Calculated properties

Within r²SCAN+rVV10, cation-codoped polar orthorhombic HfO2 containing Sc (3.12% of cation sites) and P (3.12% of cation sites) (σ = 0, Hf30ScPO64 SQS (one configuration), homogeneous P reversal through Pbcm, O anions traversing the metal planes) (remark: not checked against measurements) is found to have a ΔEsw (switching barrier) of 169.0 meV per formula unit, a ΔE between final and initial polarization states, E_final − E_initial, with dopants kept on their original sites of 0.5 meV per formula unit and a half the switched polarization along c of 74.4 μC/cm2.

(Mg, Hf)-codoped w-AlN with Mg on 8.33% and Hf on 8.33% of cation sites ((0001) film under 0% biaxial strain, one quasirandom Al40Mg4Hf4N48 supercell, lowest of the unconstrained polarization-reversal paths found, 48 f.u. reversed) was studied in LDA (remark: not checked against measurements), where its ΔEsw (switching barrier) equals 81.9 meV per formula unit.

wurtzite AlN:C,O (4.17% C and 4.17% O on an anion-site basis) (stress-free Al48C2N44O2 supercell, coherent polarization reversal via the layered hexagonal structure) was studied in r²SCAN (remark: not checked against measurements), where its ΔEsw (switching barrier) equals 215.2 meV per formula unit, its ΔE between final and initial polarization states, E_final − E_initial, with dopants kept on their original sites equals 0.0 meV per formula unit and its half the switched polarization along c equals 133.6 μC/cm2.

Within r²SCAN+rVV10, wurtzite-structure ZnO with 4.17% of its cation sites occupied by Mn (zero stress, one Zn46Mn2O48 SQS supercell, best unconstrained minimum-energy path found for switching 48 f.u.) (remark: not checked against measurements) is found to have a ΔEsw (switching barrier) of 65.3 meV per formula unit.

Within LDA, wurtzite-structure ZnS with 33.3% of its cation sites occupied by Ca (0 GPa, one Zn32Ca16S48 quasirandom supercell, spatially uniform +P to −P switching through P6_3/mmc) (remark: not checked against measurements) is found to have a ΔEsw (switching barrier) of 149.9 meV per formula unit, a ΔE between final and initial polarization states, E_final − E_initial, with dopants kept on their original sites of 4.6 meV per formula unit and a half the switched polarization along c of 53.3 μC/cm2.

Within HSE06 on r²SCAN+rVV10 geometries, polar orthorhombic (Pca21) Hf0.75Zr0.25O2 with Ti on 3.12% of the cation sites (zero stress, single Hf23Zr8TiO64 SQS cell, homogeneous polarization switching with polar and spacer layers interchanged) (remark: not checked against measurements; may be too low, as this method's own top may lie elsewhere; another path to the same state is lower) is found to have a ΔEsw (switching barrier) of 38.2 meV per formula unit.

Within HSE06 on r²SCAN+rVV10 geometries, ZrO2, polar orthorhombic Pca21 structure, O sublattice 3.12% vacant with no charge compensation (biaxially strained (-2%) (111) film, Zr32O62 cell, single-domain reversal with O anions crossing the cation planes, through the Pbcm structure) (remark: not checked against measurements) is found to have a ΔEsw (switching barrier) of 127.3 meV per formula unit.

Within HSE06 on r²SCAN+rVV10 geometries, polar orthorhombic (Pca21) ZrO2 with Al on 6.25% of the cation sites and Ta on 6.25% of the cation sites ((001) film at -2% biaxial strain, one quasi-random Zr28Al2Ta2O64 cell, uniform polarization reversal through the tetragonal structure) (remark: not checked against measurements) is found to have a ΔEsw (switching barrier) of 36.5 meV per formula unit.

Within LDA, (Sr, Sn)-codoped w-GaN with Sr on 4.17% and Sn on 4.17% of cation sites (zero stress, one Ga44Sr2Sn2N48 SQS supercell, best unconstrained minimum-energy path found for switching 48 f.u.) (remark: not checked against measurements) is found to have a ΔEsw (switching barrier) of 104.1 meV per formula unit.

wurtzite-structure ZnS with 4.17% of its cation sites occupied by Cd (0 GPa, one Zn46Cd2S48 quasirandom supercell, spatially uniform +P to −P switching through P6_3/mmc) was studied in HSE06 on r²SCAN+rVV10 geometries (remark: not checked against measurements), where its ΔEsw (switching barrier) equals 329.6 meV per formula unit.

Within LDA, Sc-substituted polar orthorhombic Hf0.5Zr0.5O2 with Sc on 12.5% of cation sites and 3.12% of the O sites vacant to compensate it ((001) film under +2% biaxial strain, one quasirandom Hf14Zr14Sc4O62 supercell, lowest of the unconstrained polarization-reversal paths found, 32 f.u. reversed) (remark: not checked against measurements) is found to have a ΔEsw (switching barrier) of 18.4 meV per formula unit.

Within LDA, polar orthorhombic (Pca21) ZrO2 ((101) film, +3% biaxial strain, homogeneous switching via Pbcm with O crossing the cation planes) (remark: not checked against measurements) is found to have a ΔEsw (switching barrier) of 178.8 meV per formula unit and a half the switched polarization along c of 72.2 μC/cm2.

(Be, Zr)-codoped w-AlN with Be on 12.5% and Zr on 12.5% of cation sites (zero stress, one Al36Be6Zr6N48 SQS supercell, best unconstrained minimum-energy path found for switching 48 f.u.) was studied in GGA-PBEsol (remark: not checked against measurements), where its ΔEsw (switching barrier) equals 56.4 meV per formula unit.

Within GGA-PBEsol, wurtzite GaN with Mg on 16.7% of the cation sites and Ti on 16.7% of the cation sites ((0001) film at -2% biaxial strain, one quasi-random Ga32Mg8Ti8N48 cell, lowest unconstrained path found for polarization reversal in 48 formula units) (remark: not checked against measurements) is found to have a ΔEsw (switching barrier) of 96.1 meV per formula unit.

arsenic-substituted Al0.67Sc0.33N in the wurtzite structure at an anion-site concentration of 8.33% (0 GPa, one Al32Sc16N44As4 quasirandom supercell, spatially uniform +P to −P switching through P6_3/mmc) was studied in GGA-PBEsol (remark: not checked against measurements), where its ΔEsw (switching barrier) equals 163.6 meV per formula unit, its ΔE between final and initial polarization states, E_final − E_initial, with dopants kept on their original sites equals 7.2 meV per formula unit and its half the switched polarization along c equals 104.7 μC/cm2.

wurtzite-structure GaN with 33.3% of its cation sites occupied by Gd ((0001) layer under equibiaxial strain of +1%, one Ga32Gd16N48 special quasi-random cell, domain-wall-free polarity inversion through the h-BN-like layered structure) was studied in LDA (remark: not checked against measurements), where its ΔEsw (switching barrier) equals 309.6 meV per formula unit and its ΔE between final and initial polarization states, E_final − E_initial, with dopants kept on their original sites equals 0.2 meV per formula unit.